Simulation summary

Task: estimate the DFT-r2SCAN result for the Ba-Cu-Zn-Al compound Ba₂CuZn₆Al [R3̄m, rhombohedral] (remark: metallic, and in good metals electrons carry most of the heat).
Answer: Pugh ratio (K/G) 2.07, longitudinal sound velocity v_L 3.94 km s⁻¹, transverse speed of sound 2.14 km s⁻¹, average sound velocity 2.38 km s⁻¹, Debye temperature T_D 254 K and lower limit of lattice thermal conductivity 0.59 W m-1 K-1

Task: estimate the DFT-r2SCAN result for cubic double perovskite Ba₂HoO₆Ta.
Answer: principal EFG component V_zz at the Ba site 0.00 ×10²¹ V/m², principal EFG component V_zz at the Ho site 0.00 ×10²¹ V/m², principal EFG component V_zz at the Ta site 0.00 ×10²¹ V/m², principal EFG component V_zz at the O site -0.86 ×10²¹ V/m², quadrupole asymmetry parameter for oxygen 0.00 and magnitude of the O quadrupole coupling constant 0.534 MHz

Task: estimate the DFT-r2SCAN result for the Sr-Mg-Pd compound SrMg₉Pd₂ [I4₁/amd, tetragonal].
Answer: Re(ε) at 633 nm -15 and imaginary part of the dielectric constant at a wavelength of 633 nm 10

Q: What does DFT-r2SCAN give for the La-Zn compound LaZn₂ [Imma, orthorhombic]?
A: The elastic shear modulus is 19.0 GPa, the Young's modulus is 50.6 GPa, the Poisson coefficient is 0.33, the D_calc is 6.75 g/cc, the bulk modulus under hydrostatic loading is 46.8 GPa and the universal anisotropy index (5G_V/G_R + K_V/K_R − 6) is 1.9.